DFT-r2SCAN gives a neutral selenium interstitial in triclinic ZnIn3AsSe4 (P1, no. 1) (pure-element reservoirs, 36-atom supercell) a defect formation energy of 1.59 eV.
vdW-DF3-opt2 gives nitrogen replacing carbon (next to 6 Ti) in trigonal Ti3TaGa2C2 (P3m1, no. 156) (1 out of 8) (remark: doubtful: it includes the strain energy of another functional's geometry) a substitution energy of -2.25 eV.
MACE-MPA-0 (machine-learned potential) predicts that monoclinic ordered Ti2GaSn2.5Ge0.5 (Cm, no. 8) has a transverse speed of sound in a polycrystal of 2.844 km/s and an elastic Debye temperature of 352.9 K.
DFT-HSE06 predicts that Zr substituting for La (15-fold site) in LaPtSn2 (P21/m) (1 in 8) has a substitution energy of 1.80 eV.